PbS (space group P63mc), on the lattice of PbSe
functional: hybrid DFT (HSE06)
theoretical smallest direct gap: 0.914 eV
experimental value: unstrained PbS (rocksalt, Fm-3m): smallest direct gap = 0.41 eV (300 K)

PbGeSi4N8 (space group No. 82), [100]–[001] shear strain: +3%
functional: hybrid DFT (HSE06)
theoretical smallest direct gap: 3.536 eV
energy relative to the unstrained cell: 4.902 meV/atom
shear stress: 4.777 GPa

LaCsSeTe (space group No. 160)
functional: DFT (PBEsol)
electron effective mass: 0.54 electron masses

Ni5PtSi3 (space group Amm2)
functional: OFR2
density of states within about 0.2 eV of the Fermi level: 0.253 states/eV per atom

GdOF (space group Cmme)
functional: DFT (PBEsol)
volume: 12.0 Å³ per atom

Ti2AgAl3 (space group No. 194)
functional: DFT (r2SCAN)
volume: 16.2 Å³ per atom

SrSnO3 (space group P4/mbm), on the lattice of CaSnO3
functional: hybrid DFT (HSE06)
onset of strong absorption (10 per μm): 5.410 eV
reflectance at 589 nm: 9.606 %
refractive index at 589 nm: 1.898
extinction coefficient at 589 nm: 0.000
refractive index at 193 nm: 2.154
extinction coefficient at 193 nm: 0.237

AuBiTe (space group No. 15), under biaxial strain of +0.8% in the (001) plane
functional: DFT (PBEsol)
remark: doubtful: it relaxed to a cell whose proportions differ from the given one's by over 8%
volume: 27.4 Å³ per atom